Computed values

According to r2SCAN, an O atom (bonded to 2 In and 1 Ga; 2.72 Å from the defect) at an O vacancy holding two H (charge +2; as one H on metal and a hydroxyl; the missing O was bonded to 2 In and 1 Ga; nearest metals Ga at 1.8 Å, In at 2.3 Å, In at 2.9 Å, In at 3.7 Å and Ga at 3.7 Å) in a-In-Ga-O (cation ratio In:Ga = 1:1) (remark: such values missed their lab check; a learned potential made the glass) has a ¹⁷O C_Q of 3.60 MHz and an EFG tensor asymmetry of 0.73. At the r2SCAN on r2SCAN+rVV10 geometries level, a surface O atom (bonded to Ga, and to Sn of the adsorbate; 0.7 Å above the adsorbate-free surface's top heavy atom) beside the adsorbed product of the step O-H* + O-Sn(NMe2)3* → (O)2Sn(NMe2)2* + HNMe2 (earlier: Sn(NMe2)4 binds at O-H and loses NMe2 as HNMe2) on amorphous InGaZnO4 with 6.9 OH per nm² (coverage 0.86 per nm²) (remark: one small patch, and a learned potential made the glass; the surface is metastable, as it has a lower form; the product may have lower forms) shows a net Bader charge of the oxygen atom in the ground state of -1.21 e and a Bader charge on core-ionised O, counting the hole's positive charge of -0.74 e. According to r2SCAN+rVV10, the band of the antisymmetric stretch of H bonded to Si and Sn (one mode per cell) at the reacting site after the step SnH4(g) → SnH3* + H* (at neighbouring atoms of two dimers in one row (bare Si and bare Ge)) on pristine Si(001)(2×1) (2.4 nm² surface cell) (remark: not checked against measurements; the product may have lower forms) has an IR intensity per cell with the field normal to the surface of 94 km/mol. According to RPBE at r2SCAN's lattice, P on Si's site next to interstitial O in 4H-SiC in P63mc (4H polytype, charge -1, Cs symmetry, local vibrational mode: the highest of 5, mostly of atoms other than the defect's O and P, in a phonon gap) (remark: its lab check passed, but had no case like this) has a harmonic wavenumber ν̃ of 702 1/cm. According to r2SCAN+rVV10, the band of the C-C stretch of CH3 bonded to C (mixed with the rock of CH3 bonded to C; N-C stretch of CH2 bonded to C and N; the lower in wavenumber of 2 such; 3 modes per cell) at the reacting site after the step Ge-H* + Hf(NEtMe)4 → Ge-Hf(NEtMe)3* + HNEtMe on H-saturated Ge(100)-2×1 (two H per dimer, one on each Ge) (1.3 nm² surface cell) (remark: the product may have lower forms) has a ν̃_harm of the band's lowest-wavenumber component of 897 1/cm and a max. harmonic freq. in the band of 907 1/cm. According to HSE06, interstitial F near the a-Al2O3/a-InGaZn4O7 interface (at a depth of 7.0 Å in amorphous InGaZn4O7 from interface 1, first shell of 1 In + 1 Zn for defect charge +1 and 1 In + 1 Zn for -1) (remark: one site in one model; involves a charge at which the stack's own anions bond to each other; this method missed its lab check; includes rebonding) has a ΔQ = (Σ m_i ΔR_i²)^½ between charge states +1 and -1 of 11.0 amu^½ Å. According to harmonic transition-state theory on r2SCAN+rVV10//rev-vdW-DF2, the reaction Nb(CH3)3Cl2* → Nb(CH3)2Cl2* + CH3* on Si-terminated NbSi2(10-12) precovered with 7.8 Cl per nm² (1.53 nm² cell) (remark: the same calculation in rev-vdW-DF2 missed its lab check on clean surfaces' barriers; the layer has a lower arrangement that the search missed; the surface itself rearranges; any barrier to entering the layer is left out; DFT didn't follow the whole path; may be too fast, as any rise to the separated fragments isn't counted) has a base-10 logarithm of the reaction probability per incident gas molecule at 300 °C, if not blocked by the layer of -6.3. According to PBEsol on HSE06 geometries, a W substitutional on Zr in monoclinic O2Zr in P21/c (charge -1, spin 3/2, about C1 symmetry, nucleus: W with 6 O at 2.03 to 2.23 Å, part of the defect and with the most spin) (remark: transition-metal guests' couplings missed their lab check; the orbital term is left out, and may be large; the isotropic part lacks core polarization) has an anisotropic ¹⁸³W hyperfine coupling constant b (A∥ = a + 2b) of 1.80 MHz. At the HSE06 on r2SCAN geometries level, a Ga atom (neighbours O at 1.84, 1.85, 1.90 and 1.92 Å; nearest metal Ga at 2.95 Å; 1.72 Å from the defect) at an O vacancy (charge +2; the missing O was bonded to 3 Ga; nearest metals Ga at 1.7 Å, Ga at 2.1 Å, Ga at 2.8 Å, Ga at 3.1 Å and Ga at 3.6 Å) in Ga2O3 with an amorphous structure (remark: such values missed their lab check; a learned potential made the glass; includes a lasting rearrangement of the glass) shows a ⁷¹Ga quadrupole coupling constant (C_Q) of 17.9 MHz and an EFG tensor asymmetry of 0.73. At the r2SCAN+rVV10 level, CF2 adsorbed on GaN(10-10), with one NH2 on each top Ga and one H on each top N (coverage 1.01 per nm², intact) (remark: not checked against measurements; at best metastable, as a reacted form is lower in r2SCAN+rVV10) shows an adsorption energy E_ads (negative = exothermic) of -1.22 eV. According to HSE06, Ar at an interstitial site in Aurivillius-phase Bi2O9SrTa2 in Cmc21 (remark: the carriers may be the host's own; a lower state may be missing; the guest may have taken a host atom's site; this method missed its lab check) has a most positive thermodynamically stable charge state of 2 e. At the RPBE ΔSCF on r2SCAN+rVV10 geometries level, a C atom (in CH3; bonded to 3 H, and to 3 Rh of the surface) of the adsorbed product of the step Pt(MeCp)Me3 → Pt(MeCp)Me2* + Me* on Rh(111) (clean surface) (adsorbed at a surface density of 1.01 × 10¹⁴ per cm²) (remark: not checked against measurements; the product may have lower forms) shows a core-level C 1s binding-energy shift (relative to C bonded to 3 H and C in gaseous Pt(MeCp)Me3, after adding the adsorbate-free surface's work function) of -1.77 eV. According to HSE06 on r2SCAN geometries, the 108 O atoms in a-In-Ga-O (cation ratio In:Ga = 1:2) (pristine structure from quench run 8) (remark: such values missed their lab check; a learned potential made the glass) has an average absolute nuclear quadrupole coupling constant C_Q of ¹⁷O across all sites of 5.00 MHz, an average magnitude of C_Q(¹⁷O) for the 3 O atoms bonded to 2 metals of 4.86 MHz, an average magnitude of C_Q(¹⁷O) for the 87 O atoms bonded to 3 metals of 5.41 MHz and an average magnitude of C_Q(¹⁷O) for the 18 O atoms bonded to 4 metals of 3.04 MHz. At the r2SCAN ΔSCF on r2SCAN+rVV10 geometries level, a B atom (in B2H5; bonded to 4 H and B) of the adsorbed product of the step B2H6 → H* + B2H5* (B2H6 dissociates at its B-H bond) on Mo(110) (clean surface) (adsorbed at a surface density of 0.89 × 10¹⁴ per cm²) (remark: not checked against measurements; the product may have lower forms) shows a work-function-corrected B 1s BE shift (adsorbate-free surface Φ added) relative to B bonded to 4 H and B in gas-phase B2H6 of -3.60 eV, a B 1s BE shift due to initial-state effects (reference: B attached to 4 H and one other B in an isolated B2H6 molecule, after addition of the work function of the surface without adsorbate) of -0.12 eV and a screening contribution to the B 1s binding energy shift with respect to B bound to 4 H and B in gaseous B2H6 (adsorbate-free surface work function added) of -3.48 eV. According to optB88-vdW//rev-vdW-DF2, SiH2Cl2 adsorbed on Si-terminated CoSi2(111) precovered with 0.7 iPr-dad per nm² (1.49 nm² cell, iPr-dad: 1,4-diisopropyl-1,4-diazabutadiene) (remark: the same calculation in rev-vdW-DF2 missed its lab check on clean surfaces) has an E_ads (negative if bound) of -0.57 eV. At the HSE06 level, a defect pair of B at a substitutional site and Si at a substitutional site in diamond (C) (charge 0, spin 1/2, about C3v symmetry, nucleus: C with 4 C at 1.53 to 1.55 Å, 4.2 Å from the atom with the most spin, mean of 3 alike) shows an isotropic ¹³C hyperfine coupling constant of 5.42 MHz, a dipolar ¹³C hyperfine coupling constant T (A∥ = a_iso + 2T) of 2.26 MHz, a spin density integrated over the atom's Voronoi cell of 0.015 electrons, a s contribution to the site's PAW-sphere spin magnetisation of 0.001 electrons and a site-projected net spin of p character (PAW sphere) of 0.010 electrons.